Calculated properties

When Cl6 Pu1 Tl2 (space group #14) is calculated with r2SCAN+U, the calculated Eg is 1.50 eV.
When C24H24CuN6O14S2 (space group P-1) is calculated with r2SCAN+rVV10, the total magnetic moment per atom is 0.01 μ_B/atom.